First-principles data

When Mg4Co2NiZn (space group R-3m) is calculated with SevenNet-l3i5 (machine-learned potential), the single-crystal elastic constant C44 is 20.75 GPa, the isotropic Poisson ratio (VRH) is 0.374, the longitudinal wave velocity of the polycrystalline aggregate is 4.639 km s⁻¹, the speed of sound (shear waves, polycrystal) is 2.082 km s⁻¹ and the Debye temperature ΘD from the average sound velocity is 283.8 K.